Simulation summary

Stillinger-Weber (force field) gives monoclinic Zn4Hg2Cd2Se7S (space group Pm) a transverse speed of sound in a polycrystal of 2.122 km/s and an elastic Debye temperature of 241.9 K.
HSE06+D3(BJ) predicts that B at the Hg position (BHg) in cinnabar-type HgSe (8.33% B doping) has a theoretical gap between filled and empty levels of 0.000 eV.